Computed values

| formula | system | method | remark | result |
|---|---|---|---|---|
| IrNiSi2 | (010) thin film, about 12 Å thick (on the ordered crystal's own axes), with Ru for the outermost Ir | PBE | - | vacuum work function 4.28 eV |
| WSSe | neutral Se monovacancy (site 3 of 3) in a sheet, 27-atom cell | PW91 | doubtful | VBM depth below vacuum 5.57 eV |